Calculated properties

* MoLaO₄ (I4₁/a): r2SCAN largest local spin magnetic moment μ_spin 0.762 Bohr magnetons
* Al₄CoCdO₈ (F4̄3m): LDA largest local spin magnetic moment μ_spin 2.357 Bohr magnetons
* In₃MnSr (Pm3̄m), +2% uniaxial deformation along [001]: r2SCAN largest local spin magnetic moment μ_spin 3.252 Bohr magnetons, E_strained − E_unstrained 3.993 meV atom⁻¹, longitudinal stress in uniaxial tension (+) or compression (−) 2.265 GPa
* SnMnTl₂Te₄ (I4̄2m), -1% equibiaxial strain in (001): BLYP largest local spin magnetic moment μ_spin 4.486 Bohr magnetons